First-principles data

According to DFT (r2SCAN), SrCdCu4O6 (strontium cadmium copper oxide) (Pmm2) (+1.2% biaxial strain in the (001) plane) has a density of states within about 0.4 eV of the Fermi level of 0.296 states/eV per atom, an energy relative to the unstrained cell of 2.703 meV/atom and a mean in-plane stress, positive in tension of 2.879 GPa.
According to DFT (r2SCAN), Zr3ScSb2 (zirconium scandium antimonide) (P-4m2) has a density of states within about 0.4 eV of the Fermi level of 0.772 states/eV per atom, a highest zone-centre vibration of the computed cell of 288.7 cm⁻¹ and an energy of mixing from Sc2Sb and Zr2Sb in the P4/nmm structure of 56.15 meV/atom.
At the DFT (r2SCAN) level, intermetallic Sr2MgGa7 (C222) shows a density of states within about 0.4 eV of the Fermi level of 0.258 states/eV per atom and a highest zone-centre vibration of the computed cell of 264.2 cm⁻¹.
According to DFT (r2SCAN), Ca3Ag2Zn2P4 (calcium silver zinc phosphide) (P-3m1) has a density of states within about 0.4 eV of the Fermi level of 0.069 states/eV per atom.
At the DFT (LDA) level, GeSe (P-1) shows a density of states within about 0.4 eV of the Fermi level of 0.151 states/eV per atom and a highest zone-centre vibration of the computed cell of 288.7 cm⁻¹.
At the SCAN level, Hf2Sb (hafnium antimonide) (Fmmm) shows a density of states within about 0.4 eV of the Fermi level of 0.606 states/eV per atom.
According to HSE12s, intermetallic Sc8Zr2ZnHg (I4/mmm) (-2% uniaxial strain along [110]) has a density of states within about 0.4 eV of the Fermi level of 1.026 states/eV per atom, an energy relative to the unstrained cell of 2.580 meV/atom and a uniaxial stress, positive in tension of -1.581 GPa.
At the optB88-vdW level, SrCaSb4 (strontium calcium antimonide) (P-1) (+1% biaxial strain in the (001) plane) (remark: doubtful) shows a density of states within about 0.4 eV of the Fermi level of 0.290 states/eV per atom.
According to HSEsol, YCuO3 (R-3c) has a density of states within about 0.4 eV of the Fermi level of 0.173 states/eV per atom and a highest zone-centre vibration of the computed cell of 653.1 cm⁻¹.
According to hybrid DFT (HSE06), Fe9Zn2Cd (Cmmm) has a density of states within about 0.4 eV of the Fermi level of 0.413 states/eV per atom, a spin polarisation near the Fermi level of -49.98 % and a largest spin moment on one atom of 3.050 μB.
According to DFT (r2SCAN), Ni6InSb (P-6m2) has a density of states within about 0.4 eV of the Fermi level of 0.860 states/eV per atom, a highest zone-centre vibration of the computed cell of 268.0 cm⁻¹ and an energy of mixing from Ni3In and Ni3Sb in the P63/mmc structure of -17.60 meV/atom.
At the r²SCAN+SOC level, AuZn (P4/nmm) (on the lattice of AuAl) shows a density of states within about 0.4 eV of the Fermi level of 0.322 states/eV per atom.
At the AM05 level, Mg2HgO3 (magnesium mercury oxide) (Cmcm) shows a density of states within about 0.4 eV of the Fermi level of 0.055 states/eV per atom.
According to HSE12s, ZrTiNbN3 (I4mm) has a density of states within about 0.4 eV of the Fermi level of 0.341 states/eV per atom.
According to SG4, intermetallic Nb6MoW2Pt3 (Immm) (remark: doubtful: the cells may differ in a second way, such as a distortion that only some of them made, so their differences needn't come from the stated change) has a density of states within about 0.4 eV of the Fermi level of 1.000 states/eV per atom.
At the optB88-vdW level, Ti4MoWAl6 (C2/m) (+0.8% uniaxial strain along [010]) shows a density of states within about 0.4 eV of the Fermi level of 0.617 states/eV per atom.